DFT results

MgGa2SiAs4(102) surface (No. 121) / DFT (r2SCAN) / molecular NH3 adsorption energy (DFT, r2SCAN): -1.44 eV
GdFeB4(211) surface (No. 55) / DFT (r2SCAN) / molecular NH3 adsorption energy (DFT, r2SCAN): -1.01 eV
hexagonal zirconium monophosphide(10-10) surface / DFT (r2SCAN) / molecular NH3 adsorption energy (DFT, r2SCAN): -1.15 eV
SmCu2Ge2(103) surface (No. 139) / DFT (r2SCAN) / molecular NH3 adsorption energy (DFT, r2SCAN): -0.98 eV
Sr6Cd5(001) surface (No. 71) / DFT (r2SCAN) / molecular NH3 adsorption energy (DFT, r2SCAN): -0.69 eV
Mn4FeGe(010) surface (No. 65) / DFT (r2SCAN) / molecular NH3 adsorption energy (DFT, r2SCAN): -0.68 eV
TiCrC2(10-14) surface (No. 166) / DFT (r2SCAN) / molecular NH3 adsorption energy (DFT, r2SCAN): -0.82 eV
ordered Hf0.5Zr0.5AuGa(11-20) surface (No. 187) / DFT (r2SCAN) / molecular NH3 adsorption energy (DFT, r2SCAN): -1.38 eV
Ta4AlC3 MAX phase(0001) surface / DFT (r2SCAN) / molecular NH3 adsorption energy (DFT, r2SCAN): -1.32 eV
Heusler Ni2MnGe(110) surface (No. 225) / DFT (r2SCAN) / molecular NH3 adsorption energy (DFT, r2SCAN): -0.87 eV
LaMnAl11(001) surface (No. 12) / DFT (r2SCAN) / molecular NH3 adsorption energy (DFT, r2SCAN): -0.91 eV
Sr3Tl2Sn(010) surface (No. 65) / DFT (r2SCAN) / molecular NH3 adsorption energy (DFT, r2SCAN): -0.68 eV